Calculated properties

| Compound | Case | Functional | Remark | Result |
|---|---|---|---|---|
| amorphous gallium zinc oxide with an atomic Ga:Zn ratio of 2:1 | O atom (bonded to 2 Ga and 1 Zn; to 3 Ga and 1 Zn without the defect; 3.86 Å from the defect) at interstitial H (charge +1; as a hydroxyl; nearest metals Zn at 2.3 Å, Ga at 2.4 Å, Zn at 2.6 Å, Zn at 2.8 Å and Ga at 3.1 Å) | LAK on r2SCAN geometries | such values missed their lab check; a learned potential made the glass | C_Q(¹⁷O) -3.24 MHz |
| In-Ga-Zn oxide (amorphous, 4:2:3 metal atomic ratio) | O atom (bonded to 4 In at 2.17 to 2.35 Å), defect-free, quenched sample 2 | r2SCAN with semicore states | such values missed their lab check; a learned potential made the glass; the sign means little, as η is near 1 | C_Q(¹⁷O) -2.73 MHz |
| amorphous indium gallium oxide with an atomic In:Ga ratio of 1:1 | O atom (bonded to 2 In and 1 Ga; 2.84 Å from the defect) at an O vacancy holding two H (charge +2; as one H on metal and a hydroxyl; the missing O was bonded to 1 In and 2 Ga; nearest metals Ga at 1.8 Å, Ga at 1.9 Å, In at 2.4 Å, Ga at 3.4 Å and In at 3.8 Å) | LAK on r2SCAN geometries | such values missed their lab check; a learned potential made the glass; the sign means little, as η is near 1 | C_Q(¹⁷O) 4.19 MHz |
| amorphous InGaZnO4 generated with a cooling rate of 270 K/ps | O atom (bonded to 1 In and 3 Zn; 3.10 Å from the defect) at interstitial H (charge +1; as a hydroxyl; nearest metals Ga at 2.3 Å, Ga at 2.7 Å, Zn at 2.7 Å, In at 2.8 Å and Zn at 3.0 Å) | r2SCAN | such values missed their lab check; a learned potential made the glass | C_Q(¹⁷O) 3.55 MHz; η (EFG) 0.30 |